Ga$_{2}$Mg$_{2}$S$_{2}$Se$_{3}$ [P$\bar{3}$m1], 2D sheet, 1-layer slab by TM => harmonic average of the effective mass of holes over crystal directions 0.394 m0
S$_{4}$SnTe [C2/m], 2D sheet, number of layers: 3 by DFT (LDA) => harmonic average of the effective mass of holes over crystal directions 0.486 m0
As$_{3}$Ca$_{3}$Mg$_{6}$PSb$_{2}$ [P31m] by HLE17 => harmonic average of the effective mass of holes over crystal directions 0.334 m0
Hg$_{2}$In$_{3}$Li$_{3}$S$_{8}$ [P$\bar{4}$] by HLE16 => harmonic average of the effective mass of holes over crystal directions 0.930 m0
Ba3SrSn2O8 [Amm2] by DFT-PBEsol (remark: doubtful) => harmonic average of the effective mass of holes over crystal directions 1.414 m0
ordered MoS$_{0.5}$Te$_{1.5}$ [Pmn2$_{1}$] by r2SCAN+rVV10 => harmonic average of the effective mass of holes over crystal directions 1.570 m0
Ge$_{2}$N$_{3}$P [P2$_{1}$] by DFT (r2SCAN) => harmonic average of the effective mass of holes over crystal directions 0.565 m0
AgAsGa$_{2}$Se$_{2}$ [I$\bar{4}$m2] by DFT (r2SCAN) => harmonic average of the effective mass of holes over crystal directions 0.140 m0
AsCaSY [R3m] by r2SCAN+rVV10 => harmonic average of the effective mass of holes over crystal directions 0.397 m0
RaSb2O6 [P-31m] by DFT-PBEsol => harmonic average of the effective mass of holes over crystal directions 2.086 m0, arithmetic mean of the Voigt and Reuss shear moduli 40.02 GPa, Hill-averaged Young's modulus 104.7 GPa, stiffness matrix element C11 194.4 GPa, stiffness matrix element C12 92.90 GPa
B5P2AsSb2 [P1] by HSE03 => harmonic average of the effective mass of holes over crystal directions 0.321 m0, arithmetic mean of the Voigt and Reuss shear moduli 128.7 GPa, Hill-averaged Young's modulus 294.7 GPa, Poisson's ratio from the Hill-averaged bulk and shear moduli 0.144, hardness (Vickers, empirical estimate) 19.44 GPa, polycrystalline longitudinal sound velocity 7.821 km s⁻¹
SbScSe$_{2}$Te [Cm] by DFT (LDA) (remark: doubtful: the gap is so narrow that the bands may be inverted) => harmonic average of the effective mass of holes over crystal directions 0.309 m0
Ba$_{4}$F$_{4}$Na$_{4}$S$_{3}$Se [I4mm] by DFT (r2SCAN) (remark: doubtful) => harmonic average of the effective mass of holes over crystal directions 1.224 m0
As$_{2}$Ba$_{4}$CdSb$_{2}$Zn [Cm] by BLYP+D3(BJ) (remark: doubtful: the gap is so narrow that the bands may be inverted) => harmonic average of the effective mass of holes over crystal directions 0.245 m0
LiCN$_{4}$H$_{2}$O [P$\bar{1}$], 2D sheet, number of layers: 2 by r2SCAN+D3(BJ) (remark: doubtful) => harmonic average of the effective mass of holes over crystal directions 7.847 m0
F$_{2}$O$_{4}$Pb$_{2}$Se [C2/c] by r2SCAN+rVV10 => harmonic average of the effective mass of holes over crystal directions 1.216 m0
AgInP$_{2}$Se$_{6}$ [P$\bar{3}$1c], 2D sheet, number of layers: 2 by r2SCAN+D3(BJ) => harmonic average of the effective mass of holes over crystal directions 0.599 m0
GaInSe3 [Cmc21] by TM => harmonic average of the effective mass of holes over crystal directions 0.690 m0
Rb3LuF6 [C2/m] by HISS (remark: doubtful) => harmonic average of the effective mass of holes over crystal directions 4.614 m0
CsP$_{2}$RbZn$_{2}$ [P$\bar{3}$m1] by HLE16 => harmonic average of the effective mass of holes over crystal directions 0.293 m0
CrCu$_{2}$S$_{4}$ [P$\bar{4}$2m] by DFT (LDA) (remark: doubtful: the gap is so narrow that the bands may be inverted) => harmonic average of the effective mass of holes over crystal directions 0.774 m0
MnSe$_{4}$SiTl$_{2}$ [I$\bar{4}$2m] by DFT (r2SCAN) (remark: not the ground state) => harmonic average of the effective mass of holes over crystal directions 0.756 m0, largest on-site spin moment 4.459 Bohr magnetons
Ge$_{6}$Se$_{8}$Sn [R$\bar{3}$] by DFT (r2SCAN) => harmonic average of the effective mass of holes over crystal directions 0.965 m0
ordered In$_{0.4}$Al$_{0.6}$P [R3m] by DFT-PBEsol => harmonic average of the effective mass of holes over crystal directions 0.301 m0, arithmetic mean of the Voigt and Reuss shear moduli 39.24 GPa, Hill-averaged Young's modulus 100.8 GPa, stiffness matrix element C11 137.2 GPa, stiffness matrix element C12 51.35 GPa
In$_{2}$N$_{4}$ScY [I$\bar{4}$m2] by DFT-PBEsol (remark: doubtful) => harmonic average of the effective mass of holes over crystal directions 0.798 m0
SnGeS3 [P21/c], sheet, 2 layers by DFT (r2SCAN) => harmonic average of the effective mass of holes over crystal directions 0.678 m0
In$_{4}$N$_{6}$ScY [C2/m] by DFT (r2SCAN) => harmonic average of the effective mass of holes over crystal directions 0.476 m0, arithmetic mean of the Voigt and Reuss shear moduli 105.3 GPa, Hill-averaged Young's modulus 265.2 GPa, mixing energy relative to ScIn$_{2}$N$_{3}$ and YIn$_{2}$N$_{3}$ in the Immm structure 3.076 meV atom⁻¹, Poisson's ratio from the Hill-averaged bulk and shear moduli 0.260, polycrystalline longitudinal sound velocity 6.660 km s⁻¹
WO2Cl2 [Cc], sheet, 1 layer by r2SCAN+rVV10 (remark: doubtful) => harmonic average of the effective mass of holes over crystal directions 1.576 m0
HfSSe [C2/m] by rVV10 => harmonic average of the effective mass of holes over crystal directions 0.370 m0
STe$_{5}$ [P1] by r2SCAN+D3(BJ)-ATM+SOC => harmonic average of the effective mass of holes over crystal directions 0.259 m0
CsK$_{2}$S$_{2}$Tl [Pmn2$_{1}$] by TASK => harmonic average of the effective mass of holes over crystal directions 1.544 m0, median photon energy of the optical transitions 6.997 eV
Cl$_{2}$MoO$_{2}$ [Cc], 2D sheet, number of layers: 2 by rVV10 (remark: doubtful) => harmonic average of the effective mass of holes over crystal directions 6.899 m0